Computed values

formula, space group, system, theory, WF [eV]
magnesium boride (Mg2B25), P-4n2, "(1 0 0) surface plane, a half layer of B termination above 2 B and B", r²SCAN, 5.06